Simulation summary

Within isotropic Eliashberg theory in PBEsol, Nb7Ru (space group Im-3m) is found to have a superconducting temperature by isotropic Eliashberg theory of 3.1 K.